DFT results

cubic AgBiBr6Cs2, under biaxial strain of -1.6% in the (001) plane; PBEsol; mass density 5.140 g/cm3; mean NN distance 2.967 angstrom; d_min(Cs–first shell) 3.892 angstrom; longest Cs–neighbour distance in the first coordination sphere 3.949 angstrom; relative change in the (001) interplanar spacing 1.235 %
ordered As2Se1.5S1.5, 2D sheet, uniaxial strain of +2% parallel to the shortest primitive vector; HSE06 (remark: doubtful); valence band maximum below the vacuum level 6.28 eV
PtSe6SnW (P3m1); PBEsol; density of states N(E) averaged over approximately EF ± 0.2 eV 0.196 states/eV per atom
InGaN2 (P63mc), at 4 GPa; PBEsol; effective mass of electrons 0.08 m_0
ordered WS0.5Se0.5Te (P3m1), under biaxial strain of -1.5% in the (0001) plane; r²SCAN+D3(BJ) (remark: without LO-TO splitting); maximum zone-center phonon frequency (no LO-TO splitting) 403 cm-1
B6InN7 (Fmm2); PBE+D3; average volume per atom 10.3 Å3/atom
AlMn3Ni4 (Im-3m); optB88-vdW; magnetic moment 1.61 Bohr magnetons per atom
Br2Cr (C2/m), pressure: 3 GPa; LDA (VWN) (remark: not the ground state); calculated bandgap energy 0.00 eV
CaCdGeP2 (P63mc); r²SCAN; G_VRH 29.56 GPa; E_VRH 75.35 GPa; single-crystal elastic constant C11 103.0 GPa; single-crystal elastic constant C12 32.77 GPa; single-crystal elastic constant C13 34.77 GPa
B2 AlIr (Pm-3m); SCAN; Fermi velocity averaged over the Fermi surface 4.709 10⁵ m/s
Bi2Sb2S3Se3 (R3m), at 1 GPa; PBE+D3(BJ) (remark: doubtful: the gap is so narrow that the bands may be inverted); effective mass of electrons 0.18 m_0
KO3RbSn2 (R-3m), under biaxial strain of -0.8% in the (0001) plane; LDA; relative change in the (0001) interplanar spacing 0.208 %
HfZrMo4N6 (P312); r²SCAN; average volume per atom 10.6 Å3/atom
cubic AlLaO3 (Pm-3m), +1.12% shear, axes [001] and [110]; HSE06@PBE; calculated Eg (direct) 5.268 eV; vs experiment: unstrained AlLaO3 (perovskite, R-3c): band gap 5.6 eV
AlAsCo2Y2 (P4mm), with the lattice vectors of La2Co2AlAs; PBE; mean NN distance 2.625 angstrom; first-shell ⟨d⟩ at the Y site 3.085 angstrom
CuPt3 (Pmmm), uniaxial strain ε = +2.4% along [001]; MACE-MPA-0 (machine-learned potential); E_strain 4.264 meV atom⁻¹; uniaxial stress (tension positive) 3.485 GPa
ZrI4 (P-43m), -1% biaxial strain in the (001) plane; rev-vdW-DF2; mass density 4.340 g/cm3; mean NN distance 2.691 angstrom; d_min(Zr–first shell) 2.691 angstrom; longest Zr–neighbour distance in the first coordination sphere 2.691 angstrom; relative change in the (001) interplanar spacing 0.737 %; vs experiment: unstrained ZrI4 (cubic, Pa-3): density 4.85 g/cm³ (298 K)
AlCo3SiY (P63/mmc); PBE; heat of formation -0.55 eV/atom
Hf2O9SnSr3 (P4/mmm), pressure: 5 GPa; r²SCAN; calculated Eg (direct) 4.455 eV
ordered Hf0.5Zr0.5O2 (Pc), pressure: 10 GPa; HSE03; calculated bandgap energy 5.70 eV
TaSe2, sheet; LDA; workfunction 5.64 eV
AsGaP2Sb2 (Imm2); PBE; average volume per atom 27.2 Å3/atom
ordered AlSe0.5S0.5 (P-6m2); PBE+D3(BJ); lattice parameter along the a axis 3.639 angstrom; unit cell dimension c 15.97 angstrom; mass density 2.993 g/cm3; mean NN distance 2.384 angstrom; d_min(Al–first shell) 2.339 angstrom; longest Al–neighbour distance in the first coordination sphere 2.570 angstrom
Ag3AuIn2 (P-6m2), under biaxial strain of +1.2% in the (0001) plane; PBEsol; average volume per atom 18.8 Å3/atom